Computed values

## CaLaNi2Si4 (space group Amm2)
HSE06 results
E_f: -0.7 eV per atom

## W5TiN6 (space group P3m1)
PBEsol results
remark: doubtful: two programs disagree under PBEsol
E_f: -0.4 eV per atom

## Pb4SSeTe2 (space group C2)
PBEsol results
E_f: -0.4 eV per atom

## BaCaSi4 (space group P6/mmm)
PET-OMat-S (machine-learned potential) results
E_f: -0.3 eV per atom

## Ti4MoCu3 (space group P4/mmm)
r²SCAN results
E_f: -0.1 eV per atom

## Cs2LiVI6 (space group P-3m1)
r²SCAN results
E_f: -1.4 eV per atom

## Ti2CdCl4 (space group C2/m)
PET-OMat-S (machine-learned potential) results
E_f: -1.4 eV per atom

## Cu2HgSnS2Te2 (space group Fmm2)
HSE06 results
remark: doubtful: it includes the strain energy of another functional's geometry
E_f: -0.3 eV per atom

## Ba3SiCl2 (space group Immm)
PET-MAD-S 1.6 (machine-learned potential) results
E_f: -1.7 eV per atom

## Lu4ZrSn3O14 (space group R-3m)
MACE-MPA-0 (machine-learned potential) results
E_f: -3.0 eV per atom

## Nb3WO6 (space group R3)
PBEsol results
E_f: -2.1 eV per atom

## Na2CdGeSe2Te2 (space group Fmm2)
PBEsol results
E_f: -0.5 eV per atom

## Hf3TaN (space group Pm-3m)
RPA@r2SCAN results
E_f: -0.7 eV per atom

## Zr3In2S6 (space group C2/m)
AM05 results
remark: doubtful: it includes the strain energy of another functional's geometry
E_f: -1.3 eV per atom

## TiMnCoSn (space group F-43m)
RPA@r2SCAN results
E_f: -0.3 eV per atom

## C18H12AgS12 (space group P-1)
rVV10 results
E_f: 0.0 eV per atom

## CaInNO (space group Pca2_1)
r²SCAN results
E_f: -1.5 eV per atom

## AgCu4Mg3Zn (space group Fmm2)
r2SCAN+SOC results
remark: doubtful: it includes the strain energy of another functional's geometry
E_f: 0.0 eV per atom

## USnO4 (space group I41/amd)
SevenNet-l3i5 (machine-learned potential) results
E_f: -2.3 eV per atom

## YCo2Ge2 (space group I4/mmm)
HSE06 results
remark: doubtful: it includes the strain energy of another functional's geometry
E_f: -0.5 eV per atom

## Zr2TiMoN4 (space group P2/m)
r²SCAN results
E_f: -1.6 eV per atom

## Zr4RhMn (space group I422)
PET-OMat-S (machine-learned potential) results
E_f: -0.3 eV per atom

## LaMnIn5 (space group P4/mmm)
PBEsol results
E_f: -0.3 eV per atom

## VNi (space group P4/nmm)
r2SCAN-L results
E_f: -0.2 eV per atom